At the a calculation of effective masses (r²SCAN on HSE06+D3's structure, without spin-orbit coupling) level, ScI₃ [R-3] shows a mh* along the lightest direction of 0.48 m₀, an effective hole mass mh* along the direction of largest mass of 1.61 m₀, a separation ΔE between the top valence band and the next lower band at the hole band edge of 0.05 eV, a smallest vertical gap to the next band up among states near the conduction band edge of 0.01 eV, a smallest energy separation to the next band among states near the valence band maximum of 0.00 eV and an average effective mass of the heavier carrier (r2SCAN) of 2.17 m₀.
According to a calculation of effective masses (r²SCAN on HSE06's structure, without spin-orbit coupling), Sr₂CdZnO₄ [P2₁/m] has a mh* along the lightest direction of 0.82 m₀, an effective hole mass mh* along the direction of largest mass of 16.49 m₀, a separation ΔE between the top valence band and the next lower band at the hole band edge of 0.13 eV, a smallest vertical gap to the next band up among states near the conduction band edge of 1.40 eV and a smallest energy separation to the next band among states near the valence band maximum of 0.00 eV.
At the a calculation of effective masses (r²SCAN on HSE06's structure, without spin-orbit coupling) level, double perovskite Ba₂YSbO₆ shows a mh* along the lightest direction of 2.18 m₀, an effective hole mass mh* along the direction of largest mass of 2.18 m₀, a separation ΔE between the top valence band and the next lower band at the hole band edge of 0.00 eV, a minimum same-k energy spacing from the lowest conduction band to the next near the conduction band minimum in r²SCAN of 0.38 eV and a smallest energy separation to the next band among states near the valence band maximum of 0.00 eV.
At the a calculation of effective masses (r²SCAN on HSE06's structure, without spin-orbit coupling) level, InGa3O6 [R3] shows a mh* along the lightest direction of 2.33 m₀, an effective hole mass mh* along the direction of largest mass of 2.47 m₀, a separation ΔE between the top valence band and the next lower band at the hole band edge of 0.21 eV, a smallest vertical gap to the next band up among states near the conduction band edge of 3.58 eV and a smallest energy separation to the next band among states near the valence band maximum of 0.05 eV.
According to a calculation of effective masses (r²SCAN on HSE06's structure, without spin-orbit coupling), TlBa2NbO6 [Fm-3m] has a mh* along the lightest direction of 0.75 m₀, an effective hole mass mh* along the direction of largest mass of 0.75 m₀, a separation ΔE between the top valence band and the next lower band at the hole band edge of 0.00 eV, a smallest vertical gap to the next band up among states near the conduction band edge of 1.19 eV and a smallest energy separation to the next band among states near the valence band maximum of 0.00 eV.
According to a calculation of effective masses (r²SCAN on HSE06's structure, without spin-orbit coupling), CuHgAlSe₃ [Cm] has a mh* along the lightest direction of 0.25 m₀, an effective hole mass mh* along the direction of largest mass of 26.62 m₀, a separation ΔE between the top valence band and the next lower band at the hole band edge of 0.37 eV, a smallest vertical gap to the next band up among states near the conduction band edge of 1.92 eV, a smallest energy separation to the next band among states near the valence band maximum of 0.30 eV and an average effective mass of the heavier carrier (r2SCAN) of 0.65 m₀.
At the a calculation of effective masses (r²SCAN on HSE06's structure, without spin-orbit coupling) level, BN [P-6m2] shows a mh* along the lightest direction of 0.68 m₀, an effective hole mass mh* along the direction of largest mass of 8.04 m₀, a separation ΔE between the top valence band and the next lower band at the hole band edge of 3.00 eV, a minimum same-k energy spacing from the lowest conduction band to the next near the conduction band minimum in r²SCAN of 5.00 eV and a smallest energy separation to the next band among states near the valence band maximum of 3.00 eV.
According to a calculation of effective masses (r²SCAN on HSE06's structure, without spin-orbit coupling), defect chalcopyrite HgGa₂S₄ has a mh* along the lightest direction of 1.15 m₀, an effective hole mass mh* along the direction of largest mass of 1.38 m₀, a separation ΔE between the top valence band and the next lower band at the hole band edge of 0.00 eV, a smallest vertical gap to the next band up among states near the conduction band edge of 1.89 eV and a smallest energy separation to the next band among states near the valence band maximum of 0.00 eV.
According to a calculation of effective masses (r²SCAN on HSE06's structure, without spin-orbit coupling), chalcopyrite AgInS2 [I-42d] has a mh* along the lightest direction of 0.58 m₀, an effective hole mass mh* along the direction of largest mass of 1.15 m₀, a separation ΔE between the top valence band and the next lower band at the hole band edge of 0.18 eV, a smallest vertical gap to the next band up among states near the conduction band edge of 2.25 eV, a smallest energy separation to the next band among states near the valence band maximum of 0.11 eV and an average effective mass of the heavier carrier (r2SCAN) of 0.86 m₀.
At the a calculation of effective masses (r²SCAN on HSE06+D3's structure, without spin-orbit coupling) level, chalcopyrite ZnSiP2 [I-42d] shows a mh* along the lightest direction of 0.41 m₀, an effective hole mass mh* along the direction of largest mass of 0.48 m₀, a separation ΔE between the top valence band and the next lower band at the hole band edge of 0.15 eV, a smallest vertical gap to the next band up among states near the conduction band edge of 0.64 eV, a smallest energy separation to the next band among states near the valence band maximum of 0.07 eV and an average effective mass of the heavier carrier (r2SCAN) of 0.46 m₀. Experimentally, it has a hole mass of 0.4 m_e (300 K, Hall effect).
At the r²SCAN+D4 level, TaO2I [Cmcm] shows a mh* along the lightest direction of 0.43 m₀, an effective hole mass mh* along the direction of largest mass of 2.91 m₀, a separation ΔE between the top valence band and the next lower band at the hole band edge of 0.27 eV and a hole effective mass averaged in the layer plane of 0.66 m₀.
At the a calculation of effective masses (r²SCAN on HSE06's structure, without spin-orbit coupling) level, AgAlO2 [I-42d] shows a mh* along the lightest direction of 2.11 m₀, a separation ΔE between the top valence band and the next lower band at the hole band edge of 0.21 eV, a smallest vertical gap to the next band up among states near the conduction band edge of 4.67 eV and a smallest r²SCAN direct gap between the top two valence bands near the band edge of 0.08 eV.
According to a calculation of effective masses (r²SCAN on HSE06's structure, without spin-orbit coupling), YAgO₂ [P6₃/mmc] has a mh* along the lightest direction of 2.24 m₀, an effective hole mass mh* along the direction of largest mass of 6.16 m₀, a separation ΔE between the top valence band and the next lower band at the hole band edge of 0.24 eV, a smallest vertical gap to the next band up among states near the conduction band edge of 1.03 eV, a smallest energy separation to the next band among states near the valence band maximum of 0.00 eV and an energy of the lowest opposite-spin conduction state above the conduction band minimum of 0.00 eV.
At the a calculation of effective masses (r²SCAN on HSE06's structure, without spin-orbit coupling) level, In4GeSiS4 [P-3m1] shows a mh* along the lightest direction of 0.36 m₀, a separation ΔE between the top valence band and the next lower band at the hole band edge of 0.00 eV, a smallest vertical gap to the next band up among states near the conduction band edge of 0.11 eV, a smallest energy separation to the next band among states near the valence band maximum of 0.00 eV, an energy of the lowest opposite-spin conduction state above the conduction band minimum of 0.00 eV and an absolute VBM offset between spin channels of 0.00 eV.
At the r²SCAN level, BaSrBiTaO₆ [P2₁] shows a mh* along the lightest direction of 0.67 m₀, an effective hole mass mh* along the direction of largest mass of 1.31 m₀, a hole DOS mass of 1.78 m₀, a separation ΔE between the top valence band and the next lower band at the hole band edge of 0.00 eV, a smallest energy separation to the next band among states near the valence band maximum of 0.00 eV and an absolute VBM offset between spin channels of 0.00 eV.
According to a calculation of effective masses (r²SCAN on HSE06's structure, without spin-orbit coupling), GaAlN2 [Pmc21] has a mh* along the lightest direction of 1.01 m₀, an effective hole mass mh* along the direction of largest mass of 2.63 m₀, a separation ΔE between the top valence band and the next lower band at the hole band edge of 0.02 eV, a smallest vertical gap to the next band up among states near the conduction band edge of 2.07 eV and a smallest energy separation to the next band among states near the valence band maximum of 0.00 eV.
According to a calculation of effective masses (r²SCAN on HSE06's structure, without spin-orbit coupling), InSnSbO6 [P312] has a mh* along the lightest direction of 1.57 m₀, an effective hole mass mh* along the direction of largest mass of 21.78 m₀, a separation ΔE between the top valence band and the next lower band at the hole band edge of 0.21 eV, a minimum same-k energy spacing from the lowest conduction band to the next near the conduction band minimum in r²SCAN of 5.00 eV and a smallest energy separation to the next band among states near the valence band maximum of 0.00 eV.
At the a calculation of effective masses (r²SCAN on HSE06+D3's structure, without spin-orbit coupling) level, ordered In₀.₅Ga₀.₅Te [P6₃mc] shows a mh* along the lightest direction of 0.09 m₀, an effective hole mass mh* along the direction of largest mass of 0.92 m₀, a separation ΔE between the top valence band and the next lower band at the hole band edge of 0.96 eV, a smallest vertical gap to the next band up among states near the conduction band edge of 0.62 eV, a smallest energy separation to the next band among states near the valence band maximum of 0.86 eV and an average effective mass of the heavier carrier (r2SCAN) of 0.26 m₀.
At the a calculation of effective masses (r²SCAN on HSE06's structure, without spin-orbit coupling) level, Ba₂TaSbO₆ [R3] shows a mh* along the lightest direction of 0.75 m₀, an effective hole mass mh* along the direction of largest mass of 1.01 m₀, a separation ΔE between the top valence band and the next lower band at the hole band edge of 1.95 eV, a smallest vertical gap to the next band up among states near the conduction band edge of 0.24 eV and a smallest energy separation to the next band among states near the valence band maximum of 1.80 eV.
According to a calculation of effective masses (r²SCAN on HSE06's structure, without spin-orbit coupling), Ra₂AcTaO₆ [R3] has a mh* along the lightest direction of 3.14 m₀, an effective hole mass mh* along the direction of largest mass of 7.09 m₀, a separation ΔE between the top valence band and the next lower band at the hole band edge of 0.12 eV, a smallest vertical gap to the next band up among states near the conduction band edge of 0.88 eV and a smallest energy separation to the next band among states near the valence band maximum of 0.04 eV.
According to a calculation of effective masses (r²SCAN on HSE06's structure, without spin-orbit coupling), double perovskite Sr₂AlSbO₆ has a mh* along the lightest direction of 1.71 m₀, an effective hole mass mh* along the direction of largest mass of 1.71 m₀, a separation ΔE between the top valence band and the next lower band at the hole band edge of 0.00 eV, a smallest vertical gap to the next band up among states near the conduction band edge of 2.79 eV and a smallest energy separation to the next band among states near the valence band maximum of 0.00 eV.
According to a calculation of effective masses (r²SCAN on HSE06's structure, without spin-orbit coupling), Tl₃PS₄ [I-43m] has a mh* along the lightest direction of 1.98 m₀, an effective hole mass mh* along the direction of largest mass of 1.98 m₀, a separation ΔE between the top valence band and the next lower band at the hole band edge of 0.08 eV, a smallest vertical gap to the next band up among states near the conduction band edge of 0.00 eV, a smallest energy separation to the next band among states near the valence band maximum of 0.00 eV and an energy of the lowest opposite-spin conduction state above the conduction band minimum of 0.00 eV.
According to r²SCAN+D4, BiCl₃ [Immm] has a mh* along the lightest direction of 0.20 m₀, an effective hole mass mh* along the direction of largest mass of 10.61 m₀, a separation ΔE between the top valence band and the next lower band at the hole band edge of 0.94 eV and a hole effective mass averaged in the layer plane of 0.38 m₀.
At the a calculation of effective masses (r²SCAN on HSE06's structure, without spin-orbit coupling) level, hexagonal LiZnSb shows a mh* along the lightest direction of 0.08 m₀, an effective hole mass mh* along the direction of largest mass of 0.73 m₀, a separation ΔE between the top valence band and the next lower band at the hole band edge of 0.18 eV, a smallest vertical gap to the next band up among states near the conduction band edge of 0.45 eV, a smallest energy separation to the next band among states near the valence band maximum of 0.09 eV and an average effective mass of the heavier carrier (r2SCAN) of 0.21 m₀.
According to a calculation of effective masses (r²SCAN on HSE06+D3's structure, without spin-orbit coupling), SrCaSe₂S₂ [F222] has a mh* along the lightest direction of 0.33 m₀, an effective hole mass mh* along the direction of largest mass of 1.95 m₀, a separation ΔE between the top valence band and the next lower band at the hole band edge of 1.35 eV, a smallest vertical gap to the next band up among states near the conduction band edge of 0.83 eV and a smallest energy separation to the next band among states near the valence band maximum of 1.24 eV.
According to a calculation of effective masses (r²SCAN on HSE06's structure, without spin-orbit coupling), LiGe₂N₃ [Cmc2₁] has a mh* along the lightest direction of 1.19 m₀, an effective hole mass mh* along the direction of largest mass of 5.55 m₀, a separation ΔE between the top valence band and the next lower band at the hole band edge of 0.06 eV, a smallest vertical gap to the next band up among states near the conduction band edge of 1.84 eV and a smallest energy separation to the next band among states near the valence band maximum of 0.00 eV.
According to a calculation of effective masses (r²SCAN on HSE06's structure, without spin-orbit coupling), gamma-TeO2 [P212121] has a mh* along the lightest direction of 2.03 m₀, an effective hole mass mh* along the direction of largest mass of 5.32 m₀, a separation ΔE between the top valence band and the next lower band at the hole band edge of 0.57 eV, a smallest vertical gap to the next band up among states near the conduction band edge of 0.20 eV and a smallest energy separation to the next band among states near the valence band maximum of 0.32 eV.
According to a calculation of effective masses (r²SCAN on HSE06's structure, without spin-orbit coupling), SnWO₄ [C2/c] has a mh* along the lightest direction of 0.602 m₀, an effective hole mass mh* along the direction of largest mass of 2.946 m₀ and a separation ΔE between the top valence band and the next lower band at the hole band edge of 1.25 eV.
According to a calculation of effective masses (r²SCAN on HSE06+D3's structure, without spin-orbit coupling), BaHI [P4/nmm] has a mh* along the lightest direction of 0.53 m₀, an effective hole mass mh* along the direction of largest mass of 0.99 m₀, a separation ΔE between the top valence band and the next lower band at the hole band edge of 1.10 eV, a smallest vertical gap to the next band up among states near the conduction band edge of 1.25 eV and a smallest energy separation to the next band among states near the valence band maximum of 0.98 eV.
According to a calculation of effective masses (r²SCAN on HSE06's structure, without spin-orbit coupling), Al₄P₂S₃ [Cmc2₁] has a mh* along the lightest direction of 0.45 m₀, a separation ΔE between the top valence band and the next lower band at the hole band edge of 0.03 eV, a smallest vertical gap to the next band up among states near the conduction band edge of 0.00 eV, a smallest energy separation to the next band among states near the valence band maximum of 0.00 eV, an energy of the lowest opposite-spin conduction state above the conduction band minimum of 0.00 eV and an absolute VBM offset between spin channels of 0.00 eV.
At the a calculation of effective masses (r²SCAN on HSE06's structure, without spin-orbit coupling) level, LiInO₂ [R-3m] shows a mh* along the lightest direction of 1.13 m₀, an effective hole mass mh* along the direction of largest mass of 2.14 m₀, a separation ΔE between the top valence band and the next lower band at the hole band edge of 0.07 eV, a smallest vertical gap to the next band up among states near the conduction band edge of 3.27 eV and a smallest energy separation to the next band among states near the valence band maximum of 0.00 eV.
According to r²SCAN, MgSnGeO5 [C2/c] has a mh* along the lightest direction of 2.06 m₀, an effective hole mass mh* along the direction of largest mass of 21.76 m₀, a hole DOS mass of 8.42 m₀, a separation ΔE between the top valence band and the next lower band at the hole band edge of 0.50 eV, a smallest energy separation to the next band among states near the valence band maximum of 0.13 eV and an absolute VBM offset between spin channels of 0.00 eV.